Simulation summary

When a free-standing (-101) film of 8 cation layers cut from monoclinic (P21/c) HfO2 (with 5 H2O taken up on each face per 35 Å² cell) is calculated with r2SCAN+rVV10 (remark: not checked against measurements), the Bader charge averaged over surface H2O species that bind no cation is 0.00 e, the ⟨M–H2O⟩ bond length for surface H2O on 1 metal center is 2.26 Å and the average q_Bader of surface H2O bound to 1 cation is 0.00 e.